First-principles data

According to r2SCAN+rVV10, the reaction SnCl2(g) → SnCl2* (addition to dangling bonds; the Sn atom bridges the two sites) at the two atoms of one dimer (bare Ge and bare Ge) on 2×1-reconstructed Ge(001), otherwise H-terminated (2.56 nm² cell) (remark: not checked against measurements) has a reaction energy (from the separated reactants to the product) of -1.29 eV. According to r2SCAN+rVV10, the ligand transfer F* + Hacac → acac* + HF, which hands acac to a top Li atom (originally bonded to 5 F) on LiF(100) (1.18 nm² cell) (remark: not checked against measurements; other bonds change too) has a reaction energy (from the separated reactants to the adsorbed products, before desorption) of 1.22 eV.